With r2SCAN+rVV10, we obtain for a surface Ni atom (bonded to 6 Al and 4 Ni, and to Al of the adsorbate; 0.2 Å below the adsorbate-free surface's top heavy atom; one of 2 alike) beside intact adsorbed AlMe3 on bare NiAl(110) (coverage 1.08 per nm²) a shortest Ni–Al bond length of 2.38 angstrom, a maximum bond distance r$_{max}$(Ni–Al) of 2.53 angstrom, a lower end of the Ni–Ni bond-length range of 2.71 angstrom, a Ni-Ni bond length (max) of 2.93 angstrom and an interatomic distance of the Ni-Al bond (substrate to adsorbate) of 2.82 angstrom.